Q: What does r²SCAN give for WSi2 (I4/mmm) (C11b structure, in shear on (110) along [1-11], other stresses relaxed)?
A: The ε⊥ (normal to the slip plane) at shear strain γ = 21% is 3.1 %, the ε⊥ (normal to the slip plane) at shear strain γ = 24.5% is 4.0 % and the ε⊥ (normal to the slip plane) at shear strain γ = 28% is 4.9 %.

Task: estimate the r²SCAN result for an ordered substitutional alloy with Al occupying 1/6 of the Ga sites in GaN (No. 186) (hexagonal wurtzite, P31m-symmetric Ga5AlN6 cell with no net charge, shear deformation in the (10-10)[-12-10] system, otherwise stress-free).
Answer: ε⊥ (normal to the slip plane) at shear strain γ = 21% 2.5 %, ε⊥ (normal to the slip plane) at shear strain γ = 24.5% 3.1 %, ε⊥ (normal to the slip plane) at shear strain γ = 28% 3.7 % and ε⊥ (normal to the slip plane) at shear strain γ = 31.5% 4.1 %

Task: estimate the r²SCAN result for Al2O3 (No. 167) (corundum-type, under pure shear stress along [1-100] on (0001)).
Answer: ε⊥ (normal to the slip plane) at shear strain γ = 1.4% 0.0 %, ε⊥ (normal to the slip plane) at shear strain γ = 3.5% 0.1 %, ε⊥ (normal to the slip plane) at shear strain γ = 7% 0.3 %, ε⊥ (normal to the slip plane) at shear strain γ = 10.5% 0.6 %, ε⊥ (normal to the slip plane) at shear strain γ = 14% 1.2 % and ε⊥ (normal to the slip plane) at shear strain γ = 17.5% 2.0 %

Q: What does r²SCAN give for TaN (No. 187) (WC prototype, fully relaxed shear in the (11-22)[-1-123] slip system)?
A: The ε⊥ (normal to the slip plane) at shear strain γ = 21% is 2.5 %, the ε⊥ (normal to the slip plane) at shear strain γ = 24.5% is 4.2 %, the ε⊥ (normal to the slip plane) at shear strain γ = 28% is 6.9 %, the ε⊥ (normal to the slip plane) at shear strain γ = 29.8% is 8.5 % and the ε⊥ (normal to the slip plane) at shear strain γ = 31.5% is 11.2 %.

Task: estimate the r²SCAN result for TiN (Fm-3m) (in shear on (111) along [-1-12], other stresses relaxed).
Answer: ε⊥ (normal to the slip plane) at shear strain γ = 1.4% 0.0 %, ε⊥ (normal to the slip plane) at shear strain γ = 3.5% 0.1 %, ε⊥ (normal to the slip plane) at shear strain γ = 7% 0.5 %, ε⊥ (normal to the slip plane) at shear strain γ = 10.5% 1.1 % and ε⊥ (normal to the slip plane) at shear strain γ = 14% 1.9 %

Q: What does r²SCAN give for Ta (No. 229) ((123)[11-1] shear loading, all other σij = 0)?
A: The ε⊥ (normal to the slip plane) at shear strain γ = 11.4% is -1.0 %, the ε⊥ (normal to the slip plane) at shear strain γ = 12.2% is -1.2 %, the ε⊥ (normal to the slip plane) at shear strain γ = 14% is -1.3 %, the ε⊥ (normal to the slip plane) at shear strain γ = 17.5% is -1.0 %, the ε⊥ (normal to the slip plane) at shear strain γ = 21% is -0.3 % and the ε⊥ (normal to the slip plane) at shear strain γ = 23% is 0.3 %.

Q: What does r²SCAN give for an ordered substitutional alloy with S occupying 1/8 of the N sites in AlN (No. 186) (hexagonal wurtzite, P3m1-symmetric Al8N7S cell with no net charge, shear deformation in the (10-10)[-12-10] system, otherwise stress-free) (remark: run without spin, though a magnetic state lies lower at the highest stress)?
A: The ε⊥ (normal to the slip plane) at shear strain γ = 21% is 2.9 %, the ε⊥ (normal to the slip plane) at shear strain γ = 22.8% is 3.3 %, the ε⊥ (normal to the slip plane) at shear strain γ = 24.5% is 3.5 % and the ε⊥ (normal to the slip plane) at shear strain γ = 28% is 4.0 %.

Task: estimate the r²SCAN result for ZrB2 (No. 191) (AlB2 prototype, fully relaxed shear in the (0001)[1-100] slip system).
Answer: ε⊥ (normal to the slip plane) at shear strain γ = 1.4% 0.0 %, ε⊥ (normal to the slip plane) at shear strain γ = 3.5% 0.2 %, ε⊥ (normal to the slip plane) at shear strain γ = 7% 0.7 %, ε⊥ (normal to the slip plane) at shear strain γ = 10.5% 1.4 %, ε⊥ (normal to the slip plane) at shear strain γ = 14% 2.6 % and ε⊥ (normal to the slip plane) at shear strain γ = 17.5% 3.9 %